{"compound": "CaAs2O6", "space_group": "P-31m, No. 162", "method": "r²SCAN", "total magnetic moment per atom [μB/atom]": 0.00}
{"compound": "ThAuAl", "space_group": "P-62m, No. 189", "method": "r²SCAN+rVV10", "total magnetic moment per atom [μB/atom]": 0.00}